Within rev-vdW-DF2, an ordered monolayer of the phosphonic acid C6H7O3P (R-PO(OH)2 → RPO3H* + H*, R = phenyl, H* on a surface anion) on α-Al2O3 (surface orientation (0001), no adsorbates) (2.56 × 10¹⁴ molecules/cm², 1 per cell) (remark: this kind of calculation missed its lab check; such changes were mostly too negative; protons moved, so the layer isn't quite the equation's product; includes a rearrangement of the surface) is found to have a coating-induced work function change Δφ from the vacuum level shift under flat-band conditions of -0.55 eV.
An ordered monolayer of the phosphonic acid C12H27O3P (R-PO(OH)2 → RPO3* + H2, R = dodecyl) on bare Ru(0001) substrate (3.97 × 10¹⁴ molecules/cm², 1 per cell) was studied in rev-vdW-DF2 (remark: this kind of calculation missed its lab check; such changes were mostly too negative), where its change in work function after coating (Δφ) equals -1.18 eV.
An ordered monolayer of the thiol C12H10S (R-SH → RS* + ½ H2, R = biphenyl-4-yl) on bare W(110) substrate (4.72 × 10¹⁴ molecules/cm², 2 per cell) was studied in BEEF-vdW on rev-vdW-DF2 geometries (remark: this kind of calculation missed its lab check; such changes were mostly too negative), where its change in work function after coating (Δφ) equals -1.84 eV.
Within BEEF-vdW on rev-vdW-DF2 geometries, an ordered monolayer of the amine C12H27N (R-NH2 → RNH2*, R = dodecyl) on bare Co(0001) substrate (4.76 × 10¹⁴ molecules/cm², 1 per cell) (remark: this kind of calculation missed its lab check; such changes were mostly too negative) is found to have a change in work function after coating (Δφ) of -2.88 eV.
An ordered monolayer of the carboxylic acid C13H10O2 (R-COOH → RCOO* + H*, R = biphenyl-4-yl, H* on a surface anion) on bare anatase TiO2(101) slab (3.45 × 10¹⁴ molecules/cm², 2 per cell) was studied in r²SCAN+rVV10 on rev-vdW-DF2 geometries (remark: this kind of calculation missed its lab check; such changes were mostly too negative; protons moved, so the layer isn't quite the equation's product), where its coating-induced work function change Δφ from the vacuum level shift under flat-band conditions equals -1.81 eV.
Within rev-vdW-DF2, an ordered monolayer of the carboxylic acid C12H24O3 (R-COOH → RCOO* + H*, R = 11-hydroxyundecyl, H* on a surface anion) on pristine (-111) facet of monoclinic-phase HfO2 (4.58 × 10¹⁴ molecules/cm², 2 per cell) (remark: this kind of calculation missed its lab check; such changes were mostly too negative) is found to have a coating-induced work function change Δφ from the vacuum level shift under flat-band conditions of -0.52 eV.
Within rev-vdW-DF2, an ordered monolayer of the thiol C11H22S (R-SH → RS* + ½ H2, R = undec-10-enyl) on bare Mo(110) substrate (4.77 × 10¹⁴ molecules/cm², 1 per cell) (remark: this kind of calculation missed its lab check; such changes were mostly too negative) is found to have a change in work function after coating (Δφ) of -1.70 eV.
Within optB88-vdW on rev-vdW-DF2 geometries, an ordered monolayer of the phosphonic acid C12H27O3P (R-PO(OH)2 → RPO3H* + ½ H2, R = dodecyl) on bare Cu(111) (4.55 molecules per nm², 1 per cell) (remark: this kind of calculation missed its lab check; such changes were mostly too negative; noisy by about 0.05 eV) is found to have a change in work function after coating (Δφ) of -0.96 eV.